First-principles data

| Formula | Space group | Method | Remark | Result |
|---|---|---|---|---|
| tetragonal Fe2MnNb3 | P4/mmm, tetragonal | AM05 | doubtful | magnetic moment 0.3 Bohr magnetons per atom |
| rhombohedral Co3CaSiGe3O12 | R-3, rhombohedral | MS1 | - | largest single-site spin moment (m_max) 2.705 μ_B |